Simulation summary

Ti(cyclo[CCHCHCHCHCH])(C6H6) adsorbed on Si-terminated C54-TiSi2(111) | rev-vdW-DF2 | closest Ti(ads)–Si(surf) contact 2.69 Å | d_min(Ti_ads-Ti_surf) 2.70 Å | closest C(ads)–Si(surf) contact 1.96 Å | maximum Ti–C bond distance in the adsorbate 2.54 Å | largest C-C bond length inside the adsorbate 1.43 Å